Simulation summary

gaseous InMe2(NC4H8), name: dimethyl(pyrrolidino)indium | r²SCAN-D4//ωB97X-D3(BJ) (remark: not checked against measurements) | vertical ionization energy: 7.21 eV | adiabatic ionization energy: 6.50 eV | adiabatic electron affinity: 0.48 eV | anion vertical detachment energy: 1.12 eV
gaseous AlH(NMe3), name: hydrido(trimethylamine)aluminium | r²SCAN-D4//ωB97X-D3(BJ) (remark: not checked against measurements) | vertical ionization energy: 6.34 eV | adiabatic ionization energy: 6.00 eV
gaseous Si(nBu)Cl2, name: butyldichlorosilicon | B2GP-PLYP-D3(BJ)//ωB97X-D3(BJ) (remark: not checked against measurements) | vertical ionization energy: 8.10 eV | adiabatic ionization energy: 6.75 eV | vertical electron affinity: 1.21 eV | anion vertical detachment energy: 2.88 eV
gaseous RuCl, name: ruthenium monochloride | ωB97M-V//ωB97X-D3(BJ) (remark: not checked against measurements; includes a large, rough spin-orbit shift) | vertical ionization energy: 8.41 eV | adiabatic ionization energy: 8.30 eV | adiabatic electron affinity: 1.24 eV
gaseous SnEt, name: ethyltin | CCSD(T)//ωB97X-D3(BJ) (remark: not checked against measurements) | vertical ionization energy: 6.73 eV | adiabatic ionization energy: 6.71 eV | vertical electron affinity: 0.93 eV | adiabatic electron affinity: 0.98 eV | anion vertical detachment energy: 0.99 eV
gaseous RuH2F2, name: difluorodihydridoruthenium | CCSD(T)//ωB97X-D3(BJ) (remark: not checked against measurements) | vertical ionization energy: 10.88 eV | adiabatic ionization energy (the cation is rearranged): 9.05 eV | vertical electron affinity: 1.49 eV | adiabatic electron affinity: 1.98 eV | anion vertical detachment energy: 2.46 eV
gaseous AlClBr, name: bromochloroaluminium | PBE0-D3(BJ)//ωB97X-D3(BJ) (remark: not checked against measurements) | vertical ionization energy: 8.73 eV | vertical electron affinity: 1.79 eV | adiabatic electron affinity: 2.30 eV | anion vertical detachment energy: 2.81 eV
gaseous SiCl3(NH2), name: aminotrichlorosilane | CCSD(T)//ωB97X-D3(BJ) (remark: not checked against measurements) | vertical ionization energy: 10.80 eV | adiabatic ionization energy: 10.08 eV | adiabatic electron affinity: 0.27 eV | anion vertical detachment energy: 2.56 eV
gaseous [Cu(iPr-amd)]2, name: (N,N'-diisopropylacetamidinato)copper dimer | B2GP-PLYP-D3(BJ)//ωB97X-D3(BJ) (remark: not checked against measurements; the double hybrid and the other functionals disagree) | vertical ionization energy: 7.36 eV | adiabatic ionization energy: 7.06 eV
gaseous YH, name: yttrium monohydride | B2GP-PLYP-D3(BJ)//ωB97X-D3(BJ) (remark: not checked against measurements) | vertical ionization energy: 6.28 eV | adiabatic ionization energy: 6.27 eV
gaseous WMe, name: methyltungsten | r²SCAN-D4//ωB97X-D3(BJ) (remark: not checked against measurements) | vertical ionization energy: 7.56 eV | adiabatic ionization energy: 7.40 eV | vertical electron affinity: 0.60 eV | adiabatic electron affinity: 0.61 eV | anion vertical detachment energy: 0.61 eV
gaseous InFCl, name: chlorofluoroindium | ωB97M-V//ωB97X-D3(BJ) (remark: not checked against measurements) | vertical ionization energy: 9.54 eV | adiabatic ionization energy: 8.49 eV | vertical electron affinity: 2.72 eV | adiabatic electron affinity: 3.25 eV | anion vertical detachment energy: 3.65 eV
gaseous ReOF2, name: difluorooxorhenium | r²SCAN-D4//ωB97X-D3(BJ) (remark: not checked against measurements) | vertical ionization energy: 9.52 eV | vertical electron affinity: 1.20 eV
gaseous TiF4(OMe2), name: (dimethyl ether)tetrafluorotitanium | PBE0-D3(BJ)//ωB97X-D3(BJ) (remark: not checked against measurements) | vertical ionization energy: 11.29 eV | adiabatic ionization energy (the cation is in loosely held pieces): 9.92 eV | vertical electron affinity: 0.35 eV | adiabatic electron affinity: 1.16 eV | anion vertical detachment energy: 2.14 eV
gaseous Ni(MeCp), name: (methylcyclopentadienyl)nickel | B2GP-PLYP-D3(BJ)//ωB97X-D3(BJ) | vertical ionization energy: 7.16 eV
gaseous RuF4, name: ruthenium tetrafluoride | B2GP-PLYP-D3(BJ)//ωB97X-D3(BJ) (remark: not checked against measurements) | vertical ionization energy: 12.20 eV | vertical electron affinity: 4.03 eV | adiabatic electron affinity: 4.43 eV | anion vertical detachment energy: 4.57 eV
gaseous Rh(cod), name: (1,5-cyclooctadiene)rhodium | B2GP-PLYP-D3(BJ)//ωB97X-D3(BJ) (remark: not checked against measurements) | vertical ionization energy: 6.09 eV | adiabatic ionization energy: 5.95 eV
gaseous AsH2(OH), name: hydroxyarsine | B2GP-PLYP-D3(BJ)//ωB97X-D3(BJ) (remark: not checked against measurements) | vertical ionization energy: 10.42 eV | adiabatic ionization energy: 9.37 eV
gaseous OsCl4, name: osmium tetrachloride | PBE0-D3(BJ)//ωB97X-D3(BJ) (remark: not checked against measurements; a ground state's spin is unsure) | vertical ionization energy: 9.79 eV | adiabatic ionization energy: 8.94 eV | vertical electron affinity: 3.50 eV | adiabatic electron affinity: 3.89 eV
gaseous Se(NH2)2, name: diamidoselenium | PBE0-D3(BJ)//ωB97X-D3(BJ) (remark: not checked against measurements) | vertical ionization energy: 8.80 eV | adiabatic ionization energy: 7.91 eV
gaseous Sn(SH)2, name: bis(sulfanyl)tin | ωB97M-V//ωB97X-D3(BJ) (remark: not checked against measurements) | vertical ionization energy: 9.05 eV | adiabatic ionization energy: 8.80 eV | vertical electron affinity: 0.84 eV | adiabatic electron affinity: 1.17 eV | anion vertical detachment energy: 1.52 eV
gaseous VO2, name: vanadium dioxide | CCSD(T)//ωB97X-D3(BJ) (remark: not checked against measurements; a large triples correction) | vertical ionization energy: 8.45 eV
gaseous BMe(OtBu), name: (tert-butoxo)(methyl)boron | PBE0-D3(BJ)//ωB97X-D3(BJ) (remark: not checked against measurements) | vertical ionization energy: 7.03 eV | adiabatic ionization energy: 5.34 eV | adiabatic electron affinity: -0.05 eV | anion vertical detachment energy: 0.26 eV
gaseous InCl(OH), name: chloro(hydroxo)indium | B2GP-PLYP-D3(BJ)//ωB97X-D3(BJ) (remark: not checked against measurements) | vertical ionization energy: 8.87 eV | adiabatic ionization energy: 7.93 eV | vertical electron affinity: 2.34 eV | adiabatic electron affinity: 2.96 eV | anion vertical detachment energy: 3.43 eV